Simulation summary

According to optPBE-vdW, a neutral tellurium vacancy defect (site 3 of 4) in Mo₃VSe₄Te₄ (space group P1) (supercell size: 24 atoms, reference: pure elements) (remark: doubtful: it includes the strain energy of another functional's geometry) has a formation energy E_f of 1.99 eV.
At the HSE06 level, Ti substituting for Sc in ScPdNiGa (space group F-43m) (1 in 8) shows a substitution energy E_sub of 0.51 eV.
At the MACE-MPA-0 (machine-learned potential) level, YSc₂N₃ (yttrium scandium nitride) (space group P4/nmm) shows a cell volume per atom of 12.7 Å^3/atom.
According to LDA, a nanosheet of ZrS₂I₂ has an IP of 6.27 eV.
According to optPBE-vdW, neutral antisite antimony on the tellurium sublattice (site 5 of 9) in InSb₅Te₉ (space group P1) (supercell size: 30 atoms, reference: pure elements) (remark: doubtful: it includes the strain energy of another functional's geometry) has a formation energy E_f of 0.77 eV.
According to PBEsol+DMFT, the (100) surface of Zr2MoGe2 (space group P4/mbm) (10.2 Å film) has a largest long-lived d-shell local moment in the paramagnetic state of 0.267 μ_B, a maximum equal-time d-shell moment of 1.807 μ_B and a ratio of the quasiparticle effective mass to the band mass of 1.087.
According to PBEsol+DMFT, D03 Fe₃Ge(110) surface (8.0 Å slab) has a largest long-lived d-shell local moment in the paramagnetic state of 2.510 μ_B and a maximum equal-time d-shell moment of 2.735 μ_B.
According to MS0, indium on the aluminum site in BiRu₂AlO₆ (bismuth ruthenium aluminum oxide) (space group R3) (substitution level 1/4) has a density of states N(E) averaged over approximately E_F ± 0.4 eV of 0.294 states/eV per atom, a spin polarization ratio near the Fermi energy of -47.21 %, a net spin magnetic moment per cell of 7.998 μ_B and a largest local magnetic moment (spin contribution) of 0.984 μ_B.
According to PBEsol, the Cs-Rb-In compound CsRb₂In₉ (space group I-4m2) has an E_form of -0.14 eV per atom.
According to AM05, PdSe2 (space group Pa-3) has a density of states N(E) averaged over approximately E_F ± 0.4 eV of 0.570 states/eV per atom.
At the PBEsol+SOC level, Si substituting for S in zinc-blende BeS (space group F-43m) (1 in 27) shows a net spin magnetic moment per cell of 1.999 μ_B, a largest local magnetic moment (spin contribution) of 0.398 μ_B and a maximum magnitude of the site-projected orbital moment of 0.004 μ_B.
At the r²SCAN level, Cd₂Zn₄STe₅ (space group Cm) shows an orientationally averaged effective hole mass (harmonic average) of 0.251 mₑ.
According to HSE06, the (010) surface of TlMnCl3 (space group Pnma) (7.5 Å film) has a net spin moment of 1.00 μB per atom.
At the PBEsol level, germanium on the gallium site in V-Fe-Co-Ga compound VFeCoGa (space group F-43m) (25% Ge doping) shows a density of states N(E) averaged over approximately E_F ± 0.4 eV of 0.837 states/eV per atom, a spin polarization ratio near the Fermi energy of 50.10 %, a net spin magnetic moment per cell of 4.892 μ_B and a largest local magnetic moment (spin contribution) of 0.690 μ_B.
At the PBEsol level, Hf2FeCu (space group Fm-3m) shows a cell volume per atom of 15.6 Å^3/atom.
According to r²SCAN, a neutral P interstitial in Ga3P2As (space group Pmn21) (24-atom cell, from the pure elements) has a formation energy E_f of 3.73 eV.
At the HSEsol level, a (110) slab of Pd-Au-Cu compound Pd₄AuCu (space group P4/mmm) (11.7 Å slab) shows a calculated electronic band gap of 0.00 eV.
According to optB88-vdW, neutral antisite tantalum on the molybdenum sublattice in Ta-Mo compound TaMo₂ (space group I4/mmm) (27 atoms/cell) has a density of states N(E) averaged over approximately E_F ± 0.4 eV of 0.505 states/eV per atom.
At the HSE06 level, LiGaSeS (space group I2₁2₁2₁) shows a cell volume per atom of 21.6 Å^3/atom.
At the r²SCAN level, gallium on the cadmium site (site 2 of 2) in ordered Cd₀.₅Zn₀.₅O (space group P2) (substitution level 1/6) shows an a-axis lattice constant of 4.759 Å, a lattice parameter b of 4.842 Å, a cell parameter along the c axis of 7.508 Å, a ⟨d_NN⟩ (dopant site, 4-fold coordination) of 1.906 Å and a change in average atomic volume of -2.042 %.
According to TM, a nanosheet of Zr₃S₂Se₄ (space group C2/m) (3-layer-thick film) has a CBM depth below vacuum of 5.21 eV.
According to r²SCAN, a neutral titanium vacancy defect in Ti₂Pt₉Ge (titanium platinum germanide) (space group P4/mmm) (24 atoms/cell) has an average displacement of first-nearest-neighbor atoms away from the defect site of -0.013 Å and a max. displacement of host atoms of 0.327 Å.
According to PBEsol, Ba₂Cu₂S₃O (space group Fmmm) has an E_form of -1.17 eV per atom.
At the HSEsol level, a neutral niobium vacancy defect (next to 6 Mo and 2 Rh) in Nb-Mo-Rh compound Nb₆Mo₅Rh (space group C2/m) (24 atoms/cell) shows a density of states N(E) averaged over approximately E_F ± 0.4 eV of 0.629 states/eV per atom.